Calculated properties

Compound  Symmetry  Case  Theory  Result  experiment
AcBiTe4  P4/nmm  -  r²SCAN+rVV10  α_sol (flat surface) 37 %; plasmonic figure of merit −ε′/ε″ at 633 nm 0.47; power reflection coefficient at 633 nm 60 %  -
KGe2N3  No. 36  -  HSE06 hybrid DFT  formation enthalpy -0.15 eV/atom  -
MoO3 (molybdenum trioxide)  No. 161  -  DD-r²SCANH with spin-orbit coupling  smallest vertical gap relative to the band gap Eg, both from DD-r2SCANH 0.09 eV  -
CdAg5Pd2  No. 139  -  GGA-PBE  mass density 10.34 g/cm³; decomposition energy (negative if stable) 3 meV per atom; cohesion energy 2.73 eV/atom; density of states at the Fermi level 0.21 per eV per atom  -
HfPtTl2S4  No. 140  -  GGA-PBE  volume 25.7 Å3/atom  -
HgCdS2  C2/c  -  r²SCAN+rVV10  volume 23.2 Å3/atom  -
AlPO4 (aluminum phosphate)  No. 65  -  HSE06 hybrid DFT  formation enthalpy -2.43 eV/atom  AlPO4 (phase not stated): formation enthalpy = -1733.8 kJ/mol, or -2.9949 eV/atom (single crystal, 298 K)
ZnLiNaO2  No. 12  -  r2SCAN meta-GGA  splitting between the top two valence bands at the VBM 0.13 eV; minimum energy separation to the next conduction band for states near the CBM 3.26 eV; minimum splitting between the top two valence bands near the VBM 0.05 eV; splitting between the spin-up and spin-down conduction band minima 0.00 eV; energy separation between the VBM and the opposite-spin valence band edge 0.00 eV  -
Li2TiH6  P-62m  -  r2SCAN meta-GGA  volume 6.9 Å3/atom  -
Al2Ca3Si4  No. 164  -  r2SCAN meta-GGA  net spin moment 0.00 μB/atom  -
HgTiMoO6  Cm  -  r²SCAN+D4  net spin moment 0.00 μB/atom  -
ZrLiKF6  No. 216  -  HSE06 hybrid DFT  computed band-gap energy 9.08 eV  -
Au3Ba2Ge5  No. 99  -  r2SCAN meta-GGA  formation enthalpy -0.48 eV/atom  -
ZnPtSi  No. 62  -  r2SCAN meta-GGA  volume 16.2 Å3/atom  -
K2O2 (potassium peroxide)  No. 64  carriers: electrons, per-atom: 0.05  GGA-PBEsol  Tc at 0.05 e/atom electron doping 16.6 K; critical temperature for superconductivity in anisotropic theory under n-type doping of 0.05 electrons per atom 16.9 K; λ at an electron doping of 0.05 e/atom 0.95; logarithmic moment ω_log of the Eliashberg function at a doping level of 0.05 e⁻/atom 23.2 meV  -
CuLu4Te8  No. 6  -  r²SCAN+rVV10  net spin moment 0.00 μB/atom  -